## step in which adsorbed RhCl(PF3)2 and adsorbed Al react to give adsorbed Rh(PF3)2 and adsorbed AlCl on Rh(211)
harmonic transition-state theory on r2SCAN+rVV10//rev-vdW-DF2 results
remark: the same calculation in rev-vdW-DF2 missed its lab check on barriers; a bond is so stretched that an adsorbate may be little more than its pieces; the barrier may be far too high, as the path may not begin at the reactant's lowest pose; only an estimate, as no saddle converged; the slab's lower magnetic state isn't used
log10 of the forward rate constant in s⁻¹ at 200 °C, per site at unit coverages: 8.1
log10 of the forward rate constant in s⁻¹ at 300 °C, per site at unit coverages: 8.9
log10 of the forward rate constant in s⁻¹ at 400 °C, per site at unit coverages: 9.4

## CH3CHC* → CH2CHC* + H* on Ru(10-15)
harmonic transition-state theory on RPBE//rev-vdW-DF2 results
log10 of the rate constant of the forward reaction in s⁻¹ at 200 °C: 12.3
log10 of the rate constant of the forward reaction in s⁻¹ at 300 °C: 12.4
log10 of the rate constant of the forward reaction in s⁻¹ at 400 °C: 12.5
log10 of the site-normalized backward rate constant in s⁻¹ at unit coverages, 300 °C: 7.7

## the reaction CHNH* → CNH* + H* on Al/Co-terminated CoAl(110)
harmonic transition-state theory on rev-vdW-DF2 results
remark: this method missed its lab check on barriers
log10 of the rate constant of the forward reaction in s⁻¹ at 200 °C: 4.0
log10 of the rate constant of the forward reaction in s⁻¹ at 300 °C: 5.7
log10 of the rate constant of the forward reaction in s⁻¹ at 400 °C: 6.8
log10 of the site-normalized backward rate constant in s⁻¹ at unit coverages, 300 °C: 3.1

## CH3F_ad → CH3_ad + F_ad on Al-terminated γ-TiAl (110)
harmonic transition-state theory on rev-vdW-DF2 results
remark: this method missed its lab check on barriers; the program warned about an electronic state
log10 of the rate constant of the forward reaction in s⁻¹ at 200 °C: 8.0
log10 of the rate constant of the forward reaction in s⁻¹ at 300 °C: 8.9
log10 of the rate constant of the forward reaction in s⁻¹ at 400 °C: 9.5
log10 of the site-normalized backward rate constant in s⁻¹ at unit coverages, 300 °C: -6.5
log₁₀ of the surface reaction probability per collision from the gas phase at 300 °C: -3.6